Computed values

r2SCAN+rVV10 gives the 121Sb Mössbauer spectrum of Sb3As2 [R-3m, #166] a mean isomer shift δ with respect to InSb of -2.63 mm/s.

r2SCAN+rVV10 gives the 121Sb Mössbauer spectrum of Y3ScSb4 [Cmmm] a mean isomer shift δ with respect to InSb of 1.41 mm/s.

r2SCAN+rVV10 predicts that the 121Sb Mössbauer spectrum of CuCa2Sb2 [Cmc21, #36] has a mean isomer shift δ with respect to InSb of 1.04 mm/s.

r2SCAN+rVV10 predicts that the 121Sb Mössbauer spectrum of K2Sb2Te3S [P1] has a mean isomer shift δ with respect to InSb of -4.60 mm/s.

DFT-r2SCAN predicts that the 121Sb Mössbauer spectrum of Cs2Sb4O11 [C2/m, #12] has a mean isomer shift δ with respect to InSb of 8.01 mm/s.

r2SCAN+rVV10 gives the 121Sb Mössbauer spectrum of AuSb3 [R-3m] a mean isomer shift δ with respect to InSb of -2.20 mm/s.

r2SCAN+rVV10 gives the 121Sb Mössbauer spectrum of PtSrSb [P-6m2, #187] a mean isomer shift δ with respect to InSb of 1.72 mm/s.

DFT-r2SCAN predicts that the 121Sb Mössbauer spectrum of Pd4CaSr2Sb3 [P-4m2, #115] has a mean isomer shift δ with respect to InSb of 1.52 mm/s.

r2SCAN+rVV10 gives the 121Sb Mössbauer spectrum of Au5Ba2Sb3 [Ibam, #72] a mean isomer shift δ with respect to InSb of -0.06 mm/s.

r2SCAN+rVV10 gives the 121Sb Mössbauer spectrum of AlSb2Se2Cl4 [P-1] a mean isomer shift δ with respect to InSb of -5.60 mm/s.

DFT-r2SCAN predicts that the 121Sb Mössbauer spectrum of Ni2Sb3As [Pm] has a mean isomer shift δ with respect to InSb of -0.91 mm/s.

r2SCAN+rVV10 predicts that the 121Sb Mössbauer spectrum of TlRb2Sb2 [C2/m, #12] has a mean isomer shift δ with respect to InSb of -0.67 mm/s.